Computed values

- gallium mononitride (GaN), interstitial H atom paired with Sc on the Ga site (H_i–Sc_Ga), charge -1: r2SCAN meta-GGA (remark: such values missed their lab check) ΔEB(N 1s) w.r.t. perfect bulk (initial-state approx., 1 atom, 2.0 Å from defect center) -0.90 eV, average change in nitrogen 1s binding energy from its perfect-crystal value for 2 atoms 2.1 Å from the defect center (initial-state approximation) -1.14 eV, N 1s binding energy shift from the defect-free crystal in the initial-state approximation, for one atom 3.0 Å from the defect centre (lower value of 2 site types at this distance) -0.73 eV, mean N 1s BE shift vs. defect-free bulk in the initial-state approximation (2 atoms 3.0 Å from the defect centre, higher-valued of 2 groups at this distance) -0.51 eV, ΔEB(N 1s) w.r.t. perfect bulk (initial-state approx., 1 atom, 3.1 Å from defect center) -0.91 eV